Computed values

Calculations on CdZn4S5 (Imm2) with Stillinger-Weber (force field) yield a volume of 21 Å^3/atom.